DFT results

Task: estimate the r²SCAN result for the Si-Cl pair (Si on Ru's site and Cl off-centre on a vacant Ru site) in Ru [P63/mmc] (96-site supercell, 3.16 Å apart, on lattice sites 2.65 Å apart, sharing no host neighbours, Cl beside 3 Ru).
Answer: change in relaxation volume upon pair formation 0.0 Å³, greatest distance moved by a host atom 0.09 Å, partial charge on silicon from Bader analysis 0.29 e, minimum Si-Ru distance 2.60 Å, offset Δr(Si) from the lattice site 0.07 Å and partial charge on chlorine from Bader analysis -0.48 e

Q: What does r²SCAN give for the B-N pair (interstitial B and interstitial N) in Mo [Im-3m] (108-site supercell, 1.56 Å apart, sharing 3 host neighbours, B beside 6 Mo, N beside 4 Mo)?
A: The change in relaxation volume upon pair formation is -1.6 Å³, the greatest distance moved by a host atom is 0.84 Å, the partial charge on boron from Bader analysis is -0.24 e, the minimum B-Mo distance is 2.06 Å, the partial charge on nitrogen from Bader analysis is -1.69 e and the minimum N-Mo distance is 2.03 Å.